{"compound": "monoclinic FeCo", "space_group": "#8", "measured": "FeCo (phase not stated): saturation magnetisation 2.4 T (approximate value, 50% Co)", "method": "r2SCAN", "net magnetization [T]": 2.40, "degree of spin polarisation at the Fermi energy [%]": -48}
{"compound": "monoclinic ZrPdPt4", "space_group": "#12", "method": "r2SCAN", "smallest platinum–platinum separation d_min [Å]": 2.80, "distance between the nearest zirconium and palladium atoms [Å]": 2.80}
{"compound": "trigonal Hf4Ga2CN", "space_group": "#164", "method": "r2SCAN", "Re(ε) at 633 nm": 3.8, "imaginary part of the dielectric function at 633 nm": 20}
{"compound": "monoclinic Y4As2PTe", "space_group": "#10", "method": "r2SCAN+rVV10", "mean atomic volume [Å³/atom]": 25.1}
{"compound": "monoclinic K3AgMg2Cl9", "space_group": "#12", "method": "HSE06", "largest absolute integrated magnetization in any Ag atomic sphere [μ_B]": 0.43, "largest absolute integrated magnetization in any Cl atomic sphere [μ_B]": 0.13}
{"compound": "rhombohedral LaPd4Cu2Al", "space_group": "#166", "method": "r2SCAN", "ΔHf [eV atom⁻¹]": -0.56}
{"compound": "Cs2ZnS2", "space_group": "Ibam", "method": "r2SCAN+rVV10", "electron band mass [m0]": 0.30}
{"compound": "C4H6N6O6", "space_group": "P-1", "method": "r2SCAN+rVV10", "ΔE_hull [meV/atom]": 493, "crystal binding energy relative to isolated atoms [eV atom⁻¹]": 4.40, "mass density [g cm⁻³]": 1.93}
{"compound": "MnPd8Pt2", "space_group": "C2/m", "method": "r2SCAN", "incompressibility [GPa]": 190}
{"compound": "monoclinic Cs2KUSe4", "space_group": "#10", "method": "r2SCAN+rVV10", "ΔHf [eV atom⁻¹]": -1.47}
{"compound": "hexagonal MnTa3S6", "space_group": "#182", "method": "r2SCAN", "net magnetization [T]": 0.28, "degree of spin polarisation at the Fermi energy [%]": 42}
{"compound": "CeTeSe", "space_group": "Immm", "method": "r2SCAN+rVV10", "distance between the nearest cerium and selenium atoms [Å]": 2.90, "smallest tellurium–tellurium separation d_min [Å]": 2.94}
{"compound": "YRuF6", "space_group": "C2/m", "method": "r2SCAN", "electron m* (∥ b) [m0]": 3.3}
{"compound": "alpha-Ta5Si3", "space_group": "I4/mcm", "method": "r2SCAN", "L*": 77, "CIE a*": 0.00, "b* coordinate in CIELAB colour space": 5, "C* value in CIELAB color space": 5}
{"compound": "C16H12CuN4O4", "space_group": "C2/c", "method": "r2SCAN+rVV10", "EFG Vzz (Cu) [×10²¹ V/m²]": -15.3, "asymmetry parameter η of the Cu EFG tensor": 0.02, "abs(CQ) for Cu [MHz]": 81.3, "highest NQR transition frequency for Cu [MHz]": 40.7}
{"compound": "BaTeO4", "space_group": "P21/c", "method": "r2SCAN", "density of states effective mass for electrons [m0]": 0.59, "effective density of states in the conduction band at 300 K [per cm³]": 1.1e+19, "energy difference between the first and second conduction bands [eV]": 0.43, "mh* [m0]": 2.9, "mdh* [m0]": 2.7, "hole effective density of states (Nv) at 300 K [per cm³]": 1.1e+20}